| formula | space group | system | method | remark | result | lab value |
|---|---|---|---|---|---|---|
| PtPdV₆Ge₄ | Pm | - | PBEsol | - | formation energy from the elements -0.32 eV atom⁻¹ | - |
| PtPd₃Ga₄ | R3 | - | LDA | - | mean density of states in a window of roughly ±0.4 eV centred on EF 0.265 states/eV per atom | - |
| BSe | P-3m1 | sheet, 2 layers | LDA+SOC | - | effective mass of electrons 0.34 m_0 | - |
| LaF₃ | P6₃/m | zirconium-on-lanthanum substitution, 1/12 substitution | r2SCAN | - | total spin magnetic moment of the cell 1 μB; largest atomic spin magnetic moment 0.570 μB | - |
| PtCu | I4₁/amd | neutral platinum vacancy, periodic cell with 32 atoms | r2SCAN+D3(BJ)-ATM | - | mean density of states in a window of roughly ±0.4 eV centred on EF 0.771 states/eV per atom | - |
| Mg₂Cd₃Se₂Te₃ | Cm | neutral magnesium vacancy (next to 3 Se and 1 Te), periodic cell with 30 atoms | r2SCAN | - | average outward relaxation of the first-neighbor shell around the defect -0.069 Å; maximum host-atom displacement Δr_max 0.242 Å | - |
| Y₂NiZn | Fm-3m | - | r2SCAN | - | mean density of states in a window of roughly ±0.2 eV centred on EF 0.573 states/eV per atom; average electron speed at the Fermi level 4.477 10⁵ m/s | - |
| Ca₄PtBiO | I4mm | nitrogen-on-oxygen substitution, 1/5 substitution | r2SCAN+D3(BJ) | - | mean density of states in a window of roughly ±0.4 eV centred on EF 0.297 states/eV per atom | - |
| Nb3Mo | P4/mmm | neutral Nb vacancy (next to 8 Nb), 32-atom cell | r2SCAN+rVV10 | - | mean density of states in a window of roughly ±0.4 eV centred on EF 1.013 states/eV per atom | - |
| LaCuSO | R3m | - | HSE06 | - | calculated electronic band gap 3.18 eV | LaCuSO (P4/nmm): band gap 3.1 eV (298 K) |
| Bi2SeSCl2 | Pmc21 | - | rev-vdW-DF2 | doubtful | harmonic mean of the directional hole effective masses 2.440 m_0 | - |
| LiLuTe₂ | P-3m1 | (11-20)-oriented surface, film thickness 8.4 Å | r2SCAN | - | surface energy per unit area 0.57 J m-2 | - |
| TiSnS₂Se₂ | Imm2 | - | r2SCAN | - | mean density of states in a window of roughly ±0.4 eV centred on EF 0.191 states/eV per atom | - |
| Ca₄PBr₅ | C2/m | germanium-on-phosphorus substitution, 1/4 substitution | r2SCAN+D3(BJ) | - | total spin magnetic moment of the cell 1 μB; largest atomic spin magnetic moment 0.410 μB | - |
| Rb2PdI6 | Fm-3m | (111) surface, 19.1 Å film | rev-vdW-DF2 | - | surface energy per unit area 0.16 J m-2 | - |
| SrPdZnGa | R3m | hafnium-on-strontium substitution, 1/8 substitution | HISS | - | mean density of states in a window of roughly ±0.4 eV centred on EF 0.331 states/eV per atom | - |